Within DD-PBE0 on HSE06 geometries, a Hf interstitial in Si (charge 0, spin 1, about C3v symmetry, nucleus: Hf with 10 Si at 2.47 to 2.82 Å, part of the defect and with the most spin) (remark: the ground state is unsure; sensitive to the k-mesh) is found to have a net unpaired spin inside the atomic Voronoi polyhedron of 0.423 electrons.